| Crystal | Space group | Case | Method | Remark | Result |
|---|---|---|---|---|---|
| Co1 Cs1 S3 Yb1 | Cmcm | at 300 K | r²SCAN+rVV10 | - | a-axis κph within one 100 nm crystallite 3.2 W/mK; lattice thermal conductivity along the b axis within a single 100 nm grain 0.64 W/mK; phonon thermal conductivity in the c direction inside one 100 nm grain 1.5 W/mK |
| Ga1 In1 S1 Se3 Zn1 | P1 | - | r²SCAN+rVV10 and r²SCAN | signs depend on the cell's orientation | piezoelectric strain constant d21 -0.5 pC/N; piezoelectric strain constant d22 0.7 pC/N; piezoelectric strain constant d23 0.1 pC/N; piezoelectric strain constant d24 -2.5 pC/N; piezoelectric strain constant d25 4.9 pC/N; piezoelectric strain constant d26 -0.1 pC/N |
| Ba2Fe2O5 | Imma | at 300 K | r²SCAN+U | - | ω at 50% κph accumulation (100 nm grains) 79 cm^-1; ω at 90% κph accumulation (100 nm grains) 375 cm^-1 |
| Y(SeO3)F | P21/c | at 300 K | r2SCAN meta-GGA | - | 50% quantile of the κL-weighted phonon frequency distribution 57 cm^-1; 90% quantile of the κL-weighted phonon frequency distribution 171 cm^-1 |